{"compound": "L12 Pt₃Ag", "system": "[110] axis strained uniaxially by +1%", "method": "EAM (force field)", "energy relative to the unstrained cell [meV/atom]": 0.850, "uniaxial stress, positive in tension [GPa]": 1.763}
{"compound": "C14H4S12", "space_group": "P-1", "system": "+1% uniaxial strain along [010]", "method": "rVV10", "energy relative to the unstrained cell [meV/atom]": 0.145, "uniaxial stress, positive in tension [GPa]": 0.238}
{"compound": "Mo4Rh8Co3Ni", "space_group": "Cm", "system": "+2% biaxial strain in the (010) plane", "method": "r2SCAN", "remark": "doubtful", "energy relative to the unstrained cell [meV/atom]": 15.62, "mean in-plane stress, positive in tension [GPa]": 8.947}
{"compound": "Sb2S3", "system": "sheet, +1.6% uniaxial strain along a shortest lattice vector, other dimensions held", "method": "r2SCAN", "energy relative to the unstrained cell [meV/atom]": 1.393, "uniaxial stress, positive in tension [N/m]": 0.689}
{"compound": "CoNiV2Sb4", "space_group": "P-3m1", "system": "+1.5% biaxial strain in the (0001) plane", "method": "r2SCAN", "energy relative to the unstrained cell [meV/atom]": 3.690, "mean in-plane stress, positive in tension [GPa]": 2.167}
{"compound": "rhombohedral magnesium zirconium lead oxide Mg₂ZrPbO₆", "space_group": "#146", "system": "+1% (0001) biaxial strain", "method": "MACE-MPA-0+D3(BJ) (machine-learned potential)", "energy relative to the unstrained cell [meV/atom]": 2.165, "mean in-plane stress, positive in tension [GPa]": 2.869}
{"compound": "CsCuBr3", "space_group": "I4/mmm", "system": "+2.4% uniaxial strain along [001]", "method": "MACE-MPA-0 (machine-learned potential)", "energy relative to the unstrained cell [meV/atom]": 0.998, "uniaxial stress, positive in tension [GPa]": 0.376}
{"compound": "monoclinic Zr₈MnNi intermetallic", "space_group": "#12", "system": "[010] axis strained uniaxially by -0.75%", "method": "PET-OMat-S (machine-learned potential)", "energy relative to the unstrained cell [meV/atom]": 0.378, "uniaxial stress, positive in tension [GPa]": -0.786}
{"compound": "2H-CuAlO₂", "system": "+1.5% (10-10) biaxial strain", "method": "AM05", "energy relative to the unstrained cell [meV/atom]": 6.286, "mean in-plane stress, positive in tension [GPa]": 6.524}
{"compound": "orthorhombic Pt₃Pd₂In intermetallic", "space_group": "#70", "system": "(001) plane strained biaxially by -3%, remaining dimensions unchanged", "method": "PET-OMAD-S (machine-learned potential)", "energy relative to the unstrained cell [meV/atom]": 44.64, "mean in-plane stress, positive in tension [GPa]": -16.65}
{"compound": "cubic copper nitride Cu₃N", "space_group": "#221", "system": "strained +5.4% in shear between [001] and [110]", "method": "GAM", "energy relative to the unstrained cell [meV/atom]": 1.836, "shear stress [GPa]": 0.718}
{"compound": "orthorhombic Fe₄CoNi₂ intermetallic", "space_group": "#42", "system": "(001) plane strained biaxially by +3%, remaining dimensions unchanged", "method": "PET-OMat-S (machine-learned potential)", "energy relative to the unstrained cell [meV/atom]": 23.53, "mean in-plane stress, positive in tension [GPa]": 10.51}
{"compound": "orthorhombic BaAg₂Pd intermetallic", "space_group": "#63", "system": "(100) plane strained biaxially by +1.6%, remaining dimensions unchanged", "method": "PET-MAD-S 1.6 (machine-learned potential)", "energy relative to the unstrained cell [meV/atom]": 3.047, "mean in-plane stress, positive in tension [GPa]": 1.208}
{"compound": "TiMo3", "space_group": "R-3m", "system": "-3% biaxial strain in the (11-20) plane", "method": "SevenNet-0 (machine-learned potential)", "energy relative to the unstrained cell [meV/atom]": 11.63, "mean in-plane stress, positive in tension [GPa]": -3.807}
{"compound": "monoclinic lanthanum indium germanide La₃In₄Ge₂", "space_group": "#12", "system": "-1.5% (001) biaxial strain", "method": "PET-OMAD-S (machine-learned potential)", "energy relative to the unstrained cell [meV/atom]": 5.653, "mean in-plane stress, positive in tension [GPa]": -2.334}
{"compound": "rhombohedral Hg₄SSe₂Te", "space_group": "#160", "system": "-0.75% (10-10) biaxial strain", "method": "SevenNet-0 (machine-learned potential)", "energy relative to the unstrained cell [meV/atom]": 0.484, "mean in-plane stress, positive in tension [GPa]": -0.334}
{"compound": "orthorhombic cerium iron germanide Ce₂FeGe₄", "space_group": "#38", "system": "[100] axis strained uniaxially by +2%", "method": "MACE-MPA-0 (machine-learned potential)", "energy relative to the unstrained cell [meV/atom]": 2.838, "uniaxial stress, positive in tension [GPa]": 2.269}
{"compound": "tetragonal AgCuHgSnTe₄", "space_group": "#82", "system": "[100] axis strained uniaxially by -3%", "method": "SevenNet-0 (machine-learned potential)", "energy relative to the unstrained cell [meV/atom]": 1.485, "uniaxial stress, positive in tension [GPa]": -0.452}
{"compound": "orthorhombic MnFe₅CoNi intermetallic", "space_group": "#71", "system": "(001) plane strained biaxially by +3%, remaining dimensions unchanged", "method": "MEAM (force field)", "energy relative to the unstrained cell [meV/atom]": 23.03, "mean in-plane stress, positive in tension [GPa]": 9.774}
{"compound": "trigonal Hg₂Cd₆S₇Se", "space_group": "#156", "system": "+2% (11-20) biaxial strain", "method": "PBEsol", "energy relative to the unstrained cell [meV/atom]": 4.976, "mean in-plane stress, positive in tension [GPa]": 1.607}
{"compound": "monoclinic hafnium palladium nickel silicide HfPdNi₂Si₄", "space_group": "#6", "system": "+2.4% strain along [001], no Poisson relaxation", "method": "PET-OMat-S (machine-learned potential)", "energy relative to the unstrained cell [meV/atom]": 3.764, "uniaxial stress, positive in tension [GPa]": 3.575}
{"compound": "tetragonal FeIr₆Cu intermetallic", "space_group": "#123", "system": "[110] axis strained uniaxially by -3.6%", "method": "SOGGA", "remark": "doubtful", "energy relative to the unstrained cell [meV/atom]": 23.87, "uniaxial stress, positive in tension [GPa]": -20.79}
{"compound": "tetragonal ZrGeO₄", "space_group": "#125", "system": "-1% (001) biaxial strain", "method": "PBEsol", "energy relative to the unstrained cell [meV/atom]": 2.877, "mean in-plane stress, positive in tension [GPa]": -4.561}
{"compound": "cubic Rh₇Ag intermetallic", "space_group": "#225", "system": "(001) plane strained biaxially by +2.4%, remaining dimensions unchanged", "method": "GFN1-xTB (tight binding)", "energy relative to the unstrained cell [meV/atom]": 20.70, "mean in-plane stress, positive in tension [GPa]": 8.121}